HSE06 ΔSCF on r²SCAN+rVV10 geometries gives a C atom (bonded to 2 H and O, and to O of the surface) of intact adsorbed HCHO on pristine (0001) facet of α-phase Al₂O₃ (coverage 0.73 per nm²) (remark: not checked against measurements) a C 1s core-level shift with respect to gaseous HCHO (its C bound to 2 H and O) of -2.28 eV.
r²SCAN ΔSCF on r²SCAN+rVV10 geometries predicts that a C atom (bonded to 3 H and Si; one of 3 alike) of intact adsorbed SiHMe3 on amorphous HfO2 with 6.7 F per nm² (coverage 0.84 per nm²) (remark: not checked against measurements; one small patch, and a learned potential made the glass; the surface is metastable, as it has a lower form) has a core-level C 1s binding-energy shift (relative to C bonded to 3 H and Si in gaseous SiHMe3) of -0.04 eV, an initial-state part of the C 1s shift (relative to C bonded to 3 H and Si in gaseous SiHMe3) of 1.15 eV and a final-state (screening) part of the C 1s shift (relative to C bonded to 3 H and Si in gaseous SiHMe3) of -1.19 eV.
HSE06 ΔSCF on r²SCAN+rVV10 geometries predicts that a C atom (in C4H13N2Si; bonded to 3 H and N; one of 4 alike) of the adsorbed product of the step O-H* + SiH(NMe2)3 → O-SiH(NMe2)2* + HNMe2 on α-cristobalite SiO2(101) with 4.9 single silanols per nm² (coverage 0.61 per nm²) (remark: not checked against measurements; the product may have lower forms) has a chemical shift ΔE_b of the C 1s core level relative to C with 3 H and one N as bonded neighbours in an isolated HSi(NMe2)3 molecule of 0.09 eV.